We ran LAK on r2SCAN geometries on a Ga atom (bonded to 4 O; 3.28 Å from the defect) at an O vacancy holding one H (charge -1; as H on metal; the missing O was bonded to 1 Ga and 3 Zn; nearest metals Zn at 1.5 Å, Ga at 1.7 Å, Zn at 2.0 Å, Zn at 2.3 Å and Ga at 3.5 Å) in amorphous In-Ga-Zn oxide (In:Ga:Zn = 1:3:6) (remark: such values missed their lab check; a learned potential made the glass; metals trap two of the electrons, and in HSE06 such forms are almost never as stable as charge +1) and found that its gallium-71 quadrupolar coupling C_Q is -12.6 MHz.